Computed values

Crystal & Case & Method & Remark & Result \\
\hline
gaseous NbI2 & name: niobium diiodide & CCSD(T)//ωB97X-D3(BJ) & not checked against measurements; probably a little low, as the bonds to iodine come out too short & vertical electron affinity 1.69 eV; anion vertical detachment energy 1.99 eV \\
gaseous BI & name: boron monoiodide & PBE0-D3(BJ)//ωB97X-D3(BJ) & not checked against measurements & vertical electron affinity 0.53 eV; adiabatic electron affinity 0.74 eV; anion vertical detachment energy 0.97 eV \\
gaseous CuBr2 & name: copper dibromide & B2GP-PLYP-D3(BJ)//ωB97X-D3(BJ) & not checked against measurements; the double hybrid and the other functionals disagree & vertical electron affinity 4.94 eV; adiabatic electron affinity 4.97 eV; anion vertical detachment energy 5.10 eV \\
gaseous TiFCl & name: chlorofluorotitanium & B2GP-PLYP-D3(BJ)//ωB97X-D3(BJ) & not checked against measurements; spin-contaminated & vertical electron affinity 0.92 eV \\
gaseous SiClI & name: chloroiodosilylene & ωB97M-V//ωB97X-D3(BJ) & not checked against measurements & vertical electron affinity 1.13 eV; adiabatic electron affinity 1.43 eV; anion vertical detachment energy 1.57 eV \\
gaseous Mo(CO)2 & name: dicarbonylmolybdenum & r2SCAN-D4//ωB97X-D3(BJ) & not checked against measurements; a ground state's spin is unsure & vertical electron affinity 1.21 eV; adiabatic electron affinity 1.39 eV \\
gaseous RhI2 & name: rhodium diiodide & r2SCAN-D4//ωB97X-D3(BJ) & not checked against measurements; a ground state's spin is unsure; probably a little low, as the bonds to iodine come out too short & vertical electron affinity 3.24 eV \\
gaseous ZnI & name: zinc monoiodide & ωB97M-V//ωB97X-D3(BJ) & not checked against measurements; probably a little low, as the bonds to iodine come out too short & vertical electron affinity 1.97 eV; anion vertical detachment energy 2.65 eV \\
gaseous TiClBr3 & name: tribromochlorotitanium & ωB97M-V//ωB97X-D3(BJ) & not checked against measurements; unsure, as CCSD(T) disagrees & vertical electron affinity 2.71 eV; adiabatic electron affinity 3.25 eV; anion vertical detachment energy 3.63 eV \\
gaseous SnF2I & name: difluoroiodotin & PBE0-D3(BJ)//ωB97X-D3(BJ) & not checked against measurements; probably a little low, as the bonds to iodine come out too short & vertical electron affinity 3.26 eV; anion vertical detachment energy 4.15 eV \\
gaseous WF & name: tungsten monofluoride & ωB97M-V//ωB97X-D3(BJ) & not checked against measurements & vertical electron affinity 1.35 eV; adiabatic electron affinity 1.36 eV; anion vertical detachment energy 1.40 eV \\
gaseous TiOI & name: iodooxotitanium & CCSD(T)//ωB97X-D3(BJ) & not checked against measurements; not a one-electron transition, so may not be a spectrum's first strong band; probably a little low, as the bonds to iodine come out too short & vertical electron affinity 1.45 eV \\
gaseous IrOI2 & name: diiodooxoiridium & B2GP-PLYP-D3(BJ)//ωB97X-D3(BJ) & not checked against measurements; probably a little low, as the bonds to iodine come out too short & vertical electron affinity 2.34 eV \\
gaseous VOBr2 & name: dibromooxovanadium & ωB97M-V//ωB97X-D3(BJ) & not checked against measurements & vertical electron affinity 2.81 eV; adiabatic electron affinity 3.14 eV \\
gaseous PdO2 & name: palladium dioxide & B2GP-PLYP-D3(BJ)//ωB97X-D3(BJ) & not checked against measurements; a ground state's spin is unsure; not a one-electron transition, so may not be a spectrum's first strong band & vertical electron affinity 3.03 eV \\
gaseous Co(OMe)2 & name: dimethoxocobalt & B2GP-PLYP-D3(BJ)//ωB97X-D3(BJ) & not checked against measurements; spin-contaminated; an electronic state is unsure & vertical electron affinity 0.62 eV \\